Calculated properties

## slab model of the monoclinic Hf$_{0.5}$Zr$_{0.5}$O$_2$ (111) surface (P21/c, free-standing, 6 cation layers), Hf and Zr in alternate planes, bare, doped with 1 Ti for Hf per 49 Å² cell, dopants in the outermost cation layer
one-shot HSE06 on r²SCAN+rVV10 orbitals and geometries results
remark: the same calculation in r2SCAN+rVV10 missed its lab check
Ti seg. energy vs. mid-film position (favorable when negative): -0.440 eV per Ti

## slab model of the monoclinic ZrO$_2$ (001) surface (P21/c, free-standing, 6 cation layers), p(2×1), clean surfaces, 1 Ti on Zr sites per 54 Å², dopants in the top cation layer
r²SCAN+rVV10 results
remark: this method missed its lab check
Ti seg. energy vs. mid-film position (favorable when negative): -0.855 eV per Ti